Computed values

[DFT (r2SCAN)] amorphous HfO2 film between (110)-oriented tungsten electrodes, W atom (bonded to 2 O at 2.18 to 2.22 Å and 10 W at 2.65 to 3.32 Å; in the electrode's outer plane) in a stack (remark: one small model of the interface; the stack has a lower, rebuilt form): ground-state Bader charge of W = 0.48 e